Computed values

MoSe4W in No. 51, atomically thin sheet, 4-layer-thick film by LDA → ionization potential (IP) 5.1 eV
MoS2Se2W in No. 6, neutral Mo-site vacancy (V_Mo) (site 2 of 2), 24-atom simulation cell, with respect to the elemental phases by MACE-MPA-0+D3(BJ) (machine-learned potential) → E_f 4.4 eV
Cr3Te4 in No. 12, (110) face, 11.2 Å thin film by SevenNet-0 (machine-learned potential) → specific surface energy 0.5 J m⁻²
Mg2Zn2H5F3 in Cm by PET-MAD-S 1.6 (machine-learned potential) → volume 10 Å³/atom
AlIn2N8Sc4Y in No. 12 by PBEsol → hole effective mass (harmonic mean over directions) 0.479 m_0, YSc2InN4–AlSc2InN4 mixing energy (P2/m endmembers as reference) 28.23 meV/atom
Co3Pt in Pm-3m, (111) surface, 8.3 Å film by r2SCAN (remark: doubtful: it includes the strain energy of another functional's geometry) → specific surface energy 2.0 J m⁻²
Al2BGaNP3 in No. 38, O substituting for N (O_N), 1/4 substitution by PBEsol → a 3.534 Å, b lattice parameter 7.066 Å, c lattice constant 10.06 Å, avg. dopant–NN distance (4 neighbors) 2.129 Å, ΔV/V (per-atom volumes) 1.087 %
Bi3V3N8 in Pm, Sb substituting for Bi (site 1 of 3), 1 in 6 by PET-OMat-S (machine-learned potential) → ΔE_sub -0.3 eV
rutile osmium(IV) oxide, neutral B interstitial defect (B_i), supercell of 24 atoms by PBEsol → N(E) within ~0.4 eV of E_F 0.463 states/eV per atom
YCI, neutral Y vacancy in a sheet, 24-atom cell, from the pure elements by PBEsol → E_f 4.6 eV
Se4SnV in No. 10, atomically thin sheet, 2-layer-thick film by PBE+D3(BJ) → average nearest-neighbor distance 2.531 Å, separation of the outermost nuclei along the surface normal 8.979 Å, average layer-to-layer distance 5.823 Å
Ag2NiSn in No. 31, (100) face, 6.8 Å thin film by vdW-DF-C09 → work function φ 4.6 eV